Hf4Sn2Bi5Sb in Fmm2
functional: DFT-HSE06
heat of formation: -0.22 eV atom⁻¹

Al$_{6}$NbZr in C2/m, #12
functional: LAK
remark: doubtful: it includes the strain energy of another functional's geometry
heat of formation: -0.49 eV atom⁻¹

Ga$_{2}$In$_{4}$As$_{3}$Sb$_{3}$ in P3m1, #156
functional: rev-vdW-DF2
heat of formation: -0.10 eV atom⁻¹

SrCsCO$_{3}$F in P$\bar{6}$m2, #187
functional: DFT-HSE06
heat of formation: -2.51 eV atom⁻¹

Al$_{5}$Rh$_{4}$Nb in P4/mmm, #123
functional: DFT-HSE06
heat of formation: -1.16 eV atom⁻¹

AgMgSe$_{2}$O$_{6}$ in C2/m, #12
functional: DFT (LDA)
remark: doubtful: it includes the strain energy of another functional's geometry
heat of formation: -1.24 eV atom⁻¹

lithium aluminum selenide in P$\bar{3}$m1, #164
functional: r²SCAN+D3(BJ)
heat of formation: -1.20 eV atom⁻¹

NbHfCS in P$\bar{6}$m2, #187
functional: PBEsol+SOC
remark: doubtful: it includes the strain energy of another functional's geometry
heat of formation: -1.17 eV atom⁻¹

Zn$_{2}$SrBa$_{2}$ in P$\bar{3}$m1, #164
functional: r²SCAN+D4
heat of formation: -0.08 eV atom⁻¹

ZnNaRbO$_{2}$ in C2/c, #15
functional: PBEsol+D3(BJ)
heat of formation: -1.52 eV atom⁻¹

ordered InSbTe$_{1.5}$S$_{0.5}$Se in Pm, #6
functional: PET-OMat-S+D3(BJ) (machine-learned potential)
heat of formation: -0.15 eV atom⁻¹

Sr4NiPtCu2P4 in Imm2
functional: DFT-PBEsol
heat of formation: -0.94 eV atom⁻¹

ordered Hg$_{0.5}$Zn$_{0.5}$S$_{0.5}$Se$_{0.5}$ in R3m, #160
functional: DFT-r2SCAN
heat of formation: -0.53 eV atom⁻¹

CuAuZr$_{2}$ in P4/mmm, #123
functional: DFT-HSE06
heat of formation: -0.26 eV atom⁻¹

lithium orthotantalate in C2/m, #12
functional: DFT-r2SCAN
heat of formation: -2.65 eV atom⁻¹

AgLiAu$_{6}$ in Cmmm, #65
functional: rev-vdW-DF2
remark: doubtful: it includes the strain energy of another functional's geometry
heat of formation: -0.19 eV atom⁻¹

PdLa$_{3}$Ba in Pm$\bar{3}$m, #221
functional: DFT-HSE06
remark: doubtful: it includes the strain energy of another functional's geometry
heat of formation: -0.22 eV atom⁻¹

ordered Zn$_{0.8}$Hg$_{0.2}$O in I4/m, #87
functional: LAK
heat of formation: -1.27 eV atom⁻¹

Ti3C2N in P-3m1
functional: optB86b-vdW
heat of formation: -1.32 eV atom⁻¹

ordered Sn$_{0.5}$Si$_{0.125}$Ge$_{0.375}$ in R3m, #160
functional: DFT-HSE06
heat of formation: 0.12 eV atom⁻¹

ordered PbSnSe$_{1.5}$Te$_{0.5}$ in Pmmm, #47
functional: optB86b-vdW
heat of formation: -0.48 eV atom⁻¹

Al$_{2}$GaP$_{3}$ in C222, #21
functional: DFT (LDA)
heat of formation: -0.53 eV atom⁻¹

ScNiAl in P63/mmc
functional: PET-OMat-S (machine-learned potential)
heat of formation: -0.56 eV atom⁻¹

ordered Sn$_{0.8}$Ge$_{0.2}$S in R$\bar{3}$m, #166
functional: DFT-HSE06
remark: doubtful: it includes the strain energy of another functional's geometry
heat of formation: -0.26 eV atom⁻¹